Simulation summary

| formula | system | functional | remark | incorporation energy at the lowest-energy site (relative to the isolated gas species, negative if bound, median of 5 supercells) [eV] |
|---|---|---|---|---|
| amorphous SnO2 | one He atom | PBE0-D3(BJ) on r2SCAN+rVV10 geometries | not checked against measurements; a learned potential made the glass | 0.25 |
| Al$_3$O$_3$N with an amorphous structure | one Kr atom | r2SCAN on r2SCAN+rVV10 geometries | not checked against measurements; a learned potential made the glass | 2.60 |
| TiSi$_2$O$_6$ with an amorphous structure | one NH3 molecule | PBE0-D3(BJ) on r2SCAN+rVV10 geometries | not checked against measurements; a learned potential made the glass; in some cells counted from a lower form of the glass | -1.09 |
| ZrSiO$_4$ with an amorphous structure | one Ne atom | PBE0-D3(BJ) on r2SCAN+rVV10 geometries | not checked against measurements; a learned potential made the glass | 0.04 |